CaNiOTe [P2$_1$/m]; r2SCAN meta-GGA (remark: has imaginary modes; without LO-TO splitting); maximum zone-center phonon frequency (no LO-TO splitting): 479 cm-1
SrYAgSe$_3$ [Cmcm], n-type carriers; r²SCAN + spin-orbit coupling; Seebeck coefficient (1e+18 cm⁻³ doping, 600 K): -568 uV/K; Seebeck coefficient (1e+19 cm⁻³ doping, 600 K): -371 uV/K; Seebeck coefficient (1e+20 cm⁻³ doping, 600 K): -187 uV/K; Seebeck coefficient (1e+21 cm⁻³ doping, 600 K): -62 uV/K
α-BiTaO$_4$, n-type carriers; r²SCAN + spin-orbit coupling; Seebeck coefficient (1e+18 cm⁻³ doping, 900 K): -733 uV/K; Seebeck coefficient (1e+19 cm⁻³ doping, 900 K): -535 uV/K; Seebeck coefficient (1e+20 cm⁻³ doping, 900 K): -338 uV/K; Seebeck coefficient (1e+21 cm⁻³ doping, 900 K): -151 uV/K
Ba2VS4 [P21/m]; r²SCAN+U+rVV10 and HSE06; electronic contribution to the dielectric constant: 5.21; lattice contribution to the permittivity ε$_{latt}$: 6.85; refractive index (RI): 2.28; n$_{max}$ − n$_{min}$: 0.123; R (below E$_g$): 0.153; electronic contribution to the polarizability: 26.5 Å³ per formula unit
Cd$_2$SnGeP$_4$ [I$\bar{4}$], at a temperature of 300 K; r2SCAN meta-GGA; cubic anharmonic force as a percentage of the harmonic force at classical thermal displacements: 17; four-phonon scattering as a percentage of all scattering of heat-carrying phonons: 14; percentage of κ$_{lat}$ carried by phonon coherences: 0.00
Cu$_2$AlBS$_4$ [I$\bar{4}$], n-type carriers; r²SCAN + spin-orbit coupling; Seebeck coefficient (1e+18 cm⁻³ doping, 900 K): -596 uV/K; Seebeck coefficient (1e+19 cm⁻³ doping, 900 K): -400 uV/K; Seebeck coefficient (1e+20 cm⁻³ doping, 900 K): -228 uV/K; Seebeck coefficient (1e+21 cm⁻³ doping, 900 K): -120 uV/K
Ag$_2$InAlSe$_4$ [I$\bar{4}$]; r2SCAN meta-GGA; powder SHG coefficient: 28.5 pm/V; maximum SHG coefficient d for parallel pump and harmonic polarizations: 39.0 pm/V; Miller's ratio: 0.132 pm/V
M′-SmTaO$_4$, p-type carriers; HSE06 hybrid DFT; Seebeck coefficient (1e+18 cm⁻³ doping, 600 K): 712 uV/K; Seebeck coefficient (1e+19 cm⁻³ doping, 600 K): 515 uV/K; Seebeck coefficient (1e+20 cm⁻³ doping, 600 K): 321 uV/K; Seebeck coefficient (1e+21 cm⁻³ doping, 600 K): 160 uV/K